First-principles data

| crystal | symmetry | system | functional | remark | ²⁹Si A-tensor principal component of least magnitude [MHz] | ²⁹Si A-tensor principal component of second-largest magnitude [MHz] | largest-magnitude principal value of the ²⁹Si hyperfine tensor [MHz] |
|---|---|---|---|---|---|---|---|
| diamond cubic silicon | Fd3̄m, No. 227 | Zn on a lattice site next to Zn on a lattice site (ZnSi–ZnSi), charge 0, spin 1, about D3d symmetry, nucleus: Si with 4 Si at 2.36 Å, 3.83 Å from the atom with the most spin, mean of 6 alike | HSE | the ground state is unsure; probably depends on the cell's size; the isotropic part lacks core polarization | -0.56 | -0.70 | -4.15 |